Simulation summary

1. PtNiGeSi(010) (Pmc2₁, no. 26), 18.0 Å film: DFT (PBE) surface energy 1.62 J m-2
2. In3GaTe4 (I-42m): r2SCAN meta-GGA E_form -0.37 eV atom⁻¹